First-principles data

Lu3La3Ga2O10 in Fmm2 was studied in r2SCAN, where its enthalpy of formation equals -3.0 eV atom⁻¹.

Within PBE, TaSbO5 in I4mm (remark: doubtful: it includes the strain energy of another functional's geometry) is found to have an enthalpy of formation of -1.8 eV atom⁻¹.

La2FeHfS6 in Fm-3m was studied in SevenNet-0 (machine-learned potential), where its enthalpy of formation equals -1.4 eV atom⁻¹.

Ir2PtNiAl4 in Pm was studied in PET-OMat-S (machine-learned potential), where its enthalpy of formation equals -0.8 eV atom⁻¹.